First-principles data

Within AM05, Cd4SSe2Te [P3m1] (remark: doubtful: so small a gap may close between the k-points) is found to have a theoretical band gap of 0.04 eV.